DFT results

crystal & symmetry & system & theory & magnetic moment [μB/atom] \\
\hline
MoY2N2O2 & P-6m2, #187 & under 2.5 GPa & r²SCAN & 0.16 \\
Ag3Co3Fe2 & P4mm, #99 & +2.4% strain along [100], no Poisson relaxation & PBE & 1.35 \\
FeSrRbO3 & Cmce, #64 & - & PBE+U & 0.00 \\
NaSrMn2F7 & Imma & - & PBE+U & 0.00 \\